crystal & case & functional & remark & peak cross-section of the O K-edge absorption (1st of 4 peaks) [Mb] & peak cross-section of the O K-edge absorption (2nd of 4 peaks) [Mb] & peak cross-section of the O K-edge absorption (3rd of 4 peaks) [Mb] & peak cross-section of the O K-edge absorption (4th of 4 peaks) [Mb] \\
\hline
amorphous InGaZnO$_4$ cooled from the melt at 270 K/ps & O atom (neighbours Zn at 1.87 Å (which has 4 O), Zn at 1.94 Å (4 O), In at 2.03 Å (5 O)), defect-free, quenched sample 3, 1 eV broadening, energy scale calibrated to ZnO's measured peak & r2SCAN with half a core hole & not checked against measurements; a learned potential made the glass & 0.85 & 0.83 & 0.91 & 0.40 \\